C15H18N2O2S in P-1, H vacancy by hybrid DFT (HSE06) → transition level above valence band (+1/0) 1.20 eV, transition level below conduction band (+1/0) 2.75 eV, transition level above valence band (0/-1) 3.11 eV, transition level below conduction band (0/-1) 0.84 eV
α-I2Zr, F_I center, Wyckoff site 2e at 0.1, 0.25, 0.11, growth conditions giving the lowest defect formation energy by r2SCAN+rVV10 with HSE06 band edges → formation energy with Fermi level in mid gap 0.88 eV
tetragonal BeGe2N4Zn in No. 82, (110) slab, N termination above BeGe, from the bulk band edges by DFT (r2SCAN) → electron affinity 3.72 eV
Al0.246Ga0.754P in F-43m, random alloy by DFT (r2SCAN) → volume 20.3 Å³/atom